DFT results

Task: estimate the r2SCAN+rVV10 result for Fm-3m ZrC(100) on Fm-3m Cu(110), fit 3.
Answer: ideal work of separation (W_sep) 2.41 J/m2, minimum distance across the interface d_min 1.87 Å and ΔΦ (ZrC relative to Cu) -0.657 eV